Compound	Space group	System	Method	Remark	Result
tetragonal Sn2ZrHfTe8	I-4m2, No. 119	-	r2SCAN	-	density of states within about 0.4 eV of the Fermi level 0.365 states/eV per atom
Ta3Pt	Pm-3n	-	optB86b-vdW	-	density of states within about 0.4 eV of the Fermi level 1.008 states/eV per atom
W2TiMoSe8	Pmm2	-	GFN1-xTB (tight binding)	doubtful: it relaxed to a cell whose proportions differ from the given one's by over 8%	density of states within about 0.4 eV of the Fermi level 0.429 states/eV per atom
NbSn2PtSe8	P2/m	on the lattice of NbSn2PtS8	optPBE-vdW	-	density of states within about 0.4 eV of the Fermi level 0.369 states/eV per atom
monoclinic Ga4Mo2Ti5Hf	C2/m, No. 12	+2.4% equibiaxial strain in (001)	BLYP	-	density of states within about 0.4 eV of the Fermi level 0.688 states/eV per atom
Mg2PdZn	Immm	-	LDA	-	density of states within about 0.4 eV of the Fermi level 0.307 states/eV per atom
ZrPb2	P21/m	-	OFR2	-	density of states within about 0.4 eV of the Fermi level 0.410 states/eV per atom
tetragonal ReFeNb10	I4/mmm, No. 139	-	PBEsol+SOC	-	density of states within about 0.4 eV of the Fermi level 0.993 states/eV per atom; largest spin moment on one atom 1.199 μB; largest orbital moment on one atom, in size 0.039 μB
tetragonal GaFe3Si2	P4/mmm, No. 123	-	TPSS	-	density of states within about 0.4 eV of the Fermi level 0.609 states/eV per atom
In2Al2NSb3	Pmm2	-	r2SCAN	-	density of states within about 0.4 eV of the Fermi level 0.151 states/eV per atom
Fe3Pt6MnNi2	C2/m	-	MS0	not the ground state	density of states within about 0.4 eV of the Fermi level 0.649 states/eV per atom; spin polarisation near the Fermi level -41.01 %; largest spin moment on one atom 3.860 μB
orthorhombic Co2LaSbAs	Fmm2, No. 42	-	r2SCAN+rVV10	-	density of states within about 0.4 eV of the Fermi level 0.464 states/eV per atom; spin polarisation near the Fermi level -8.05 %; largest spin moment on one atom 1.042 μB; energy of mixing from LaCo2As2 and LaCo2Sb2 in the I4/mmm structure 11.87 meV/atom
CuAl2-type In2Ag	-	-	LDA	-	density of states within about 0.4 eV of the Fermi level 0.405 states/eV per atom
tetragonal Ni2YSi2	I4/mmm, No. 139	-	HSE12s	-	density of states within about 0.4 eV of the Fermi level 0.428 states/eV per atom
monoclinic Rh5Fe	P2/m, No. 10	-	PBEsol	-	density of states within about 0.4 eV of the Fermi level 1.273 states/eV per atom; spin polarisation near the Fermi level 19.58 %; highest zone-centre vibration of the computed cell 269.2 cm⁻¹; largest spin moment on one atom 2.754 μB
hexagonal NiFeAs	P-62m, No. 189	-	LDA	not the ground state	density of states within about 0.4 eV of the Fermi level 0.943 states/eV per atom; spin polarisation near the Fermi level -42.40 %; largest spin moment on one atom 2.494 μB
tetragonal Zr5NbN6	P4/mmm, No. 123	-	LDA	-	density of states within about 0.4 eV of the Fermi level 0.345 states/eV per atom
monoclinic Cu2GeSTe2	Cm, No. 8	-	OFR2	-	density of states within about 0.4 eV of the Fermi level 0.319 states/eV per atom
orthorhombic VTiZr2As2	Immm, No. 71	-	HSE06	-	density of states within about 0.4 eV of the Fermi level 0.345 states/eV per atom; highest zone-centre vibration of the computed cell 332.0 cm⁻¹
monoclinic La6As2PSb3	C2/m, No. 12	-	GAM	-	density of states within about 0.4 eV of the Fermi level 0.309 states/eV per atom; energy of mixing from La2AsSb and La2PSb in the R-3m structure 1.730 meV/atom
L12 Pt3Hf	-	-	r2SCAN-L	-	density of states within about 0.4 eV of the Fermi level 0.159 states/eV per atom
tetragonal Ni6Pt2Fe2CuMn	I4mm, No. 107	-	BEEF-vdW	-	density of states within about 0.4 eV of the Fermi level 1.018 states/eV per atom; spin polarisation near the Fermi level -35.93 %; largest spin moment on one atom 3.411 μB
W2Ru3PtNi2	Fmmm	-	PBEsol	-	density of states within about 0.4 eV of the Fermi level 0.788 states/eV per atom; shear modulus (Hill average) 150.5 GPa; Young's modulus (Hill average) 389.2 GPa; highest zone-centre vibration of the computed cell 241.7 cm⁻¹; energy of mixing from WRu2Ni and WPt2Ni in the P4/mmm structure -27.54 meV/atom; Poisson's ratio (Hill average) 0.293
Cu2Ni2AgAuIn4	Cm	-	HSE06	-	density of states within about 0.4 eV of the Fermi level 0.340 states/eV per atom
hexagonal ordered Ta0.5Nb0.5N	P-6, No. 174	-	HSE06	-	density of states within about 0.4 eV of the Fermi level 0.110 states/eV per atom
cubic Hf4GeC3	Pm-3m, No. 221	-	MS2	-	density of states within about 0.4 eV of the Fermi level 0.154 states/eV per atom
HfCu3S4	P-43m	-	r2SCAN	-	density of states within about 0.4 eV of the Fermi level 0.733 states/eV per atom
Ta2CSeTe	Cm	-	r2SCAN+rVV10	-	density of states within about 0.4 eV of the Fermi level 0.187 states/eV per atom
tetragonal Pt4Ru2Sc3Zr3	I4/mmm, No. 139	-	r2SCAN+D3(BJ)+SOC	-	density of states within about 0.4 eV of the Fermi level 0.592 states/eV per atom
orthorhombic Al4V4Nb3Ta	Pmm2, No. 25	-0.5% equibiaxial strain in (001)	WC	-	density of states within about 0.4 eV of the Fermi level 0.878 states/eV per atom
monoclinic Ti3TaNb4Si4	C2/m, No. 12	-	OFR2	-	density of states within about 0.4 eV of the Fermi level 0.601 states/eV per atom
orthorhombic RuGe	Pnma, No. 62	-	r2SCAN	-	density of states within about 0.4 eV of the Fermi level 0.744 states/eV per atom; highest zone-centre vibration of the computed cell 272.8 cm⁻¹